PBEsol gives LiScHfCoCu2Al3 in Pm, monoclinic a formation energy per atom of -0.34 eV/atom. optB88-vdW gives Lu2TeS in R3m, rhombohedral a formation energy per atom of -1.65 eV/atom. SG4 gives Rb2AuCuSe2 in C2/m, monoclinic a formation energy per atom of -0.63 eV/atom. SevenNet-0 (machine-learned potential) predicts that W2CoPt4Cu in P4/mmm, tetragonal has a formation energy per atom of -0.18 eV/atom. r2SCAN predicts that ZrTi4O10 in P-3m1, trigonal (remark: doubtful: it includes the strain energy of another functional's geometry) has a formation energy per atom of -3.20 eV/atom. WC predicts that Ba2AgGa2O6 in C2/m, monoclinic (remark: doubtful: it includes the strain energy of another functional's geometry) has a formation energy per atom of -1.88 eV/atom. r2SCAN predicts that Pt2AgSn4 in R-3m, rhombohedral has a formation energy per atom of -0.36 eV/atom. MACE-MPA-0 (machine-learned potential) gives Mg4La2NdCu4 in Immm (remark: doubtful: it relaxed to a cell whose proportions differ from the given one's by over 8%) a formation energy per atom of -0.14 eV/atom. HSE06+D3(BJ) predicts that vanadium pentasulfide in Pmmn, orthorhombic has a formation energy per atom of -0.59 eV/atom. PBEsol predicts that BaSrSc4O8 in P1 has a formation energy per atom of -3.25 eV/atom. r²SCAN+D3(BJ) predicts that HfTiNb2Se2Te6 in P1 has a formation energy per atom of -0.79 eV/atom. PBEsol gives KCdCO3F in P-6m2, hexagonal a formation energy per atom of -1.78 eV/atom. HSE06 predicts that LuCuO3 in R-3c (remark: doubtful: it includes the strain energy of another functional's geometry) has a formation energy per atom of -1.83 eV/atom. PBE+U gives K2CrSi3O9 in P1 a formation energy per atom of -2.82 eV/atom. rVV10 predicts that C6H4Br2O2Se in Pc, monoclinic has a formation energy per atom of -0.16 eV/atom. PET-OMat-S (machine-learned potential) gives LiSmCu2P2 in P-3m1, trigonal a formation energy per atom of -0.82 eV/atom. r2SCAN predicts that EuPtAl2 in Cmcm has a formation energy per atom of -0.95 eV/atom. PET-OMat-S (machine-learned potential) predicts that SrMgCdSi2 in P4_2/mmc, tetragonal has a formation energy per atom of -0.29 eV/atom. vdW-DF2 predicts that Au9CuAg2 in Cmmm (remark: doubtful: it includes the strain energy of another functional's geometry) has a formation energy per atom of 0.13 eV/atom. PET-OMAD-S (machine-learned potential) predicts that Ru2As3P in Pm has a formation energy per atom of -0.47 eV/atom. r2SCAN gives Fe5RhPt2 in P3m1, trigonal (remark: doubtful: it includes the strain energy of another functional's geometry) a formation energy per atom of 0.01 eV/atom. PBEsol predicts that Cd3Hg2ZnTe6 in Cm, monoclinic has a formation energy per atom of -0.30 eV/atom. PBEsol predicts that Li2CdSi in Fm-3m, cubic has a formation energy per atom of -0.16 eV/atom. HSE06 gives K2MgPbI6 in Fm-3m, cubic a formation energy per atom of -1.20 eV/atom.